Ta4Nb5 (10-10) in P-3m1, 8.0 Å film by r2SCAN+SOC -> electronic DOS in a window of about ±0.2 eV centered on the Fermi energy 1.248 states/eV per atom
Co2Pt2Ni5 in C2/m by WC -> electronic DOS in a window of about ±0.2 eV centered on the Fermi energy 1.265 states/eV per atom, spin polarisation in the vicinity of the Fermi level -72.63 %, highest spin moment of any atom 1.802 Bohr magnetons
ordered Ba0.8Sr0.2Zn (101) in P4/mmm, 11.6 Å film by HSE (remark: doubtful) -> electronic DOS in a window of about ±0.2 eV centered on the Fermi energy 0.709 states/eV per atom
SrZnGa (010) in Imm2, 11.3 Å film by GGA-PBEsol (remark: doubtful) -> electronic DOS in a window of about ±0.2 eV centered on the Fermi energy 0.504 states/eV per atom
RuIrNi2Al4 (11-20) in R-3m, 10.4 Å film by HISS (remark: doubtful) -> electronic DOS in a window of about ±0.2 eV centered on the Fermi energy 0.333 states/eV per atom
Mn2Co4Ga2C in I4/mmm by GGA-PBEsol -> electronic DOS in a window of about ±0.2 eV centered on the Fermi energy 0.586 states/eV per atom, spin polarisation in the vicinity of the Fermi level -12.02 %, shear modulus (VRH average) 97.73 GPa, modulus of elasticity (Hill average) 254.2 GPa, elastic tensor component C11 335.9 GPa, elastic tensor component C12 108.4 GPa
YSc2Te4, (001) thin film, about 13 Å thick (on the ordered crystal's own axes) by GGA-PBEsol -> electronic DOS in a window of about ±0.2 eV centered on the Fermi energy 0.583 states/eV per atom
AgInBi (100) in Immm, 8.3 Å film by SOGGA (remark: doubtful) -> electronic DOS in a window of about ±0.2 eV centered on the Fermi energy 0.438 states/eV per atom
WRh5 in P-62m, (10-10) surface, 4.1 Å film by r²SCAN -> electronic DOS in a window of about ±0.2 eV centered on the Fermi energy 1.494 states/eV per atom
Hf2ZnC in P63/mmc by DFT-LDA -> electronic DOS in a window of about ±0.2 eV centered on the Fermi energy 0.587 states/eV per atom
YTe2 (100) in P4/nmm, 15.3 Å film by optPBE-vdW (remark: doubtful) -> electronic DOS in a window of about ±0.2 eV centered on the Fermi energy 0.294 states/eV per atom
Cs2WBr6 in Fm-3m by BEEF-vdW -> electronic DOS in a window of about ±0.2 eV centered on the Fermi energy 1.413 states/eV per atom
Sc2SbTe (110) in P4/mmm, 14.5 Å film by HSE -> electronic DOS in a window of about ±0.2 eV centered on the Fermi energy 0.416 states/eV per atom
Ta4Ga2C (100) in Pbam, 10.8 Å film by GAM -> electronic DOS in a window of about ±0.2 eV centered on the Fermi energy 0.697 states/eV per atom
RuSn4 (110) in Ccce, 10.9 Å film by HSE -> electronic DOS in a window of about ±0.2 eV centered on the Fermi energy 0.381 states/eV per atom
BaIn3Bi in I4mm by r²SCAN -> electronic DOS in a window of about ±0.2 eV centered on the Fermi energy 0.378 states/eV per atom, elastic tensor component C11 36.24 GPa, elastic tensor component C12 38.10 GPa, elastic tensor component C13 28.70 GPa, elastic tensor component C33 48.93 GPa, elastic tensor component C44 -2.82 GPa
MgPd5Ag4 (110) in P4/mmm, 8.9 Å film by HISS -> electronic DOS in a window of about ±0.2 eV centered on the Fermi energy 0.188 states/eV per atom
Mn4AuC2As in P-6m2 by r2SCAN+rVV10 -> electronic DOS in a window of about ±0.2 eV centered on the Fermi energy 0.385 states/eV per atom, spin polarisation in the vicinity of the Fermi level -6.85 %, highest spin moment of any atom 2.745 Bohr magnetons
Ni5AsTe2 in I4/mmm, sheet, 3 layers by optB88-vdW -> electronic DOS in a window of about ±0.2 eV centered on the Fermi energy 0.754 states/eV per atom
Co3Sn4 (0001) in R-3m, 8.8 Å film by GGA-PBEsol -> electronic DOS in a window of about ±0.2 eV centered on the Fermi energy 0.754 states/eV per atom
YMn2PN (100) in Cmcm, 5.4 Å film by SOGGA -> electronic DOS in a window of about ±0.2 eV centered on the Fermi energy 1.048 states/eV per atom, spin polarisation in the vicinity of the Fermi level -3.46 %, highest spin moment of any atom 2.969 Bohr magnetons
Hf3Cu (110) in P4/mmm, 4.4 Å film by r2SCAN+rVV10 -> electronic DOS in a window of about ±0.2 eV centered on the Fermi energy 0.852 states/eV per atom
CaAuZn3, (100) thin film, about 8 Å thick, with Ag for the outermost Au by r²SCAN -> electronic DOS in a window of about ±0.2 eV centered on the Fermi energy 0.436 states/eV per atom
Sc2PdCu2 (101) in I4/mmm, 9.6 Å film by DFT-LDA -> electronic DOS in a window of about ±0.2 eV centered on the Fermi energy 0.693 states/eV per atom
HfZr2NbN4 in P4/mmm by SG4 -> electronic DOS in a window of about ±0.2 eV centered on the Fermi energy 0.321 states/eV per atom
ordered Ta0.5Nb0.5N (11-20) in P-6m2, 4.4 Å film by vdW-DF-cx -> electronic DOS in a window of about ±0.2 eV centered on the Fermi energy 0.810 states/eV per atom
Fe2Al (110) in I4/mmm, 10.1 Å film by DFT-LDA -> electronic DOS in a window of about ±0.2 eV centered on the Fermi energy 0.890 states/eV per atom, spin polarisation in the vicinity of the Fermi level -32.10 %, highest spin moment of any atom 2.157 Bohr magnetons
CaPd2Sn, (001) thin film, about 11 Å thick (on the ordered crystal's own axes), with Cd for the outermost Ca by DFT-LDA -> electronic DOS in a window of about ±0.2 eV centered on the Fermi energy 0.502 states/eV per atom
Pd2Au3Sn2 (110) in C2/m, 9.8 Å film by r²SCAN -> electronic DOS in a window of about ±0.2 eV centered on the Fermi energy 0.418 states/eV per atom
RhPtGe2 in Pmn21 by HSE03 -> electronic DOS in a window of about ±0.2 eV centered on the Fermi energy 0.126 states/eV per atom
V4MoMn5 in P4/mmm by GGA-PBEsol -> electronic DOS in a window of about ±0.2 eV centered on the Fermi energy 0.513 states/eV per atom, shear modulus (VRH average) 117.8 GPa, modulus of elasticity (Hill average) 308.3 GPa, elastic tensor component C11 490.2 GPa, elastic tensor component C12 141.0 GPa, elastic tensor component C13 168.9 GPa
ordered W0.5Mo0.5, (111) thin film, about 7 Å thick, with Ru for the outermost W by r²SCAN -> electronic DOS in a window of about ±0.2 eV centered on the Fermi energy 1.147 states/eV per atom